DFT results

crystal; case; method; remark; result
amorphous SiC:H with a hydrogen content of 42 at.% (simulation cell Si₄₀C₄₄H₆₀); reaction Si-H + HBr → Si-Br + H2 of one molecule with one Si-H bond, at one 1.48 Å bond picked as typical, with the attacked Si bonded to 1 H and 3 C, and the leaving H to 1 Si, at the transition state; r²SCAN+rVV10; the glass is a bond-switching model; "imaginary frequency ωi of the unstable mode in an otherwise rigid glass 251 cm-1; leaving-group distance d(Si–H_lg) at the attacked Si 1.76 angstrom; Si–Br distance (attacked atom to the molecule's Br) 3.08 angstrom; separation of the migrating hydrogen from the molecule-derived bromine 1.98 angstrom; interatomic distance from the departing H to the transferring H 0.81 angstrom"
amorphous Si₂₈B₆P₄O₇₅ (BPSG, 3 B : 2 P : 14 Si); reaction B-O + HBr → B-Br + H-O of one molecule with one B-O bond, a single B–O bond of 1.37 Å picked for a low-lying TS, where the attacked B has 3 O neighbours and the leaving O has 1 B and 1 Si, inclined at 118° to the bond, at the TS; r²SCAN+rVV10; "the glass is a bond-switching model; the attacked bond doesn't fully break"; "imaginary frequency ωi of the unstable mode in an otherwise rigid glass 304 cm-1; leaving-group distance d(B–O_lg) at the attacked B 1.52 angstrom; B–Br distance (attacked atom to the molecule's Br) 2.50 angstrom; separation of the migrating hydrogen from the molecule-derived bromine 1.95 angstrom; interatomic distance between the departing O and the migrating H 1.06 angstrom"